Calculated properties

- H-terminated Si(110) (apart from the reaction site), band of the Si-Cl stretch of Cl bonded to Si (one mode per cell) at the reacting site before the step SiH2Cl* → SiH* + HCl(g) (at two bonded surface atoms (Ge-SiH2Cl and Ge-H)), 1.3 nm² cell: DFT-PBEsol ν̃_harm 520 1/cm
- alpha-quartz silica, C_Si–Zr_Si center, charge 0, C1 symmetry, local vibrational mode: the highest of 5, in a phonon gap: HSE06 at r²SCAN's lattice (remark: its lab check passed, but had no case like this; the structure may be metastable in r2SCAN) ν_harm 1061 1/cm